Simulation summary

r²SCAN+rVV10 gives Ag8 Au1 Te6 [R-3, rhombohedral] a ρλ along the worst axis of 300 ×10⁻¹⁶ Ω m².
r²SCAN+U gives BaNpVO6 [P312] an absolute local spin moment on Np including SOC of 1.10 μ_B, an absolute local spin moment on V including SOC of 0.75 μ_B and a spin contribution to the total magnetic moment with SOC of 1.93 μB per formula unit.
Experiment gives Cr2 O4 Si1 (Fddd) a bulk modulus of 95 GPa. r²SCAN+U gives Cr2 O4 Si1 [Fddd, orthorhombic] a calculated derivative of the smallest direct gap with respect to ln V of -0.33 eV, a logarithmic volume derivative of the magnetic moment of 0.16 and a K of 90.3 GPa.
DFT (r2SCAN) gives Ce1 Li2 Pa1 Se4 [P2/m, monoclinic] a 5d orbital population per Ce atom (occupied states) of 1.8, a 4f orbital population per Ce atom (occupied states) of 1.3, a normalized first moment of the occupied Ce 4f projected density of states about EF of -0.67 eV, a 6d orbital population per Pa atom (occupied states) of 2.4, a 5f orbital population per Pa atom (occupied states) of 1.9 and a normalized first moment of the occupied Pa 5f projected density of states about EF of -0.93 eV.
r²SCAN+rVV10 gives C18H18GeSn [P-1, triclinic] a calculated direct gap Eg,dir with spin-orbit coupling included of 4.25 eV.
r²SCAN+rVV10 predicts that Ga1 I3 K1 Li1 [P21/m, monoclinic] has an occupied I 5p band centre relative to the VBM of -2.01 eV.
DFT (r2SCAN) predicts that Hf1 Mg1 Pt4 Zn2 [P4/mmm, tetragonal] has a mean Bader basin volume V_Bader of Mg of 5.0 Å3, a mean Bader basin volume V_Bader of Hf of 11.7 Å3, a mean Bader basin volume V_Bader of Pt of 21.3 Å3 and a mean Bader basin volume V_Bader of Zn of 11.3 Å3.
DFT (r2SCAN) gives Ge2 La5 Rh1 [Pbam, orthorhombic] an elastic tensor component C11 of 70.6 GPa, an elastic tensor component C12 of 29.6 GPa, an elastic tensor component C13 of 48.6 GPa, an elastic tensor component C22 of 70.3 GPa, an elastic tensor component C23 of 52.6 GPa and an elastic tensor component C33 of 99.6 GPa.